First-principles data

Task: estimate the LDA result for the point defect Pd(Cu) (q = 0) (site 6 of 7) in intermetallic Pd3Cu13 in Amm2 (Pd-rich case, periodic cell with 32 atoms) (remark: doubtful: it includes the strain energy of another functional's geometry).
Answer: energy of formation -0.30 eV